DFT results

2H-SZn, uniaxially strained by +2.25% along [1-100]
functional: PBEsol
elastic strain energy: 2.672 meV/atom
applied uniaxial stress (σ > 0 for tension): 2.110 GPa

orthorhombic Al2NP (space group Pmn2_1), -2% (001) biaxial strain
functional: PBEsol
elastic strain energy: 11.01 meV/atom
average in-plane normal stress (+ tensile, − compressive): -6.167 GPa

rutile GeO2 (space group P4_2/mnm), +1.5% shear deformation between [001] and [110]
functional: rigid-ion Morse (force field)
elastic strain energy: 1.116 meV/atom
shearing stress (τ): 2.536 GPa

monoclinic CdMg3S2Te3Zn (space group Cm), -1.6% (001) biaxial strain
functional: MACE-MPA-0 (machine-learned potential)
elastic strain energy: 2.753 meV/atom
average in-plane normal stress (+ tensile, − compressive): -0.941 GPa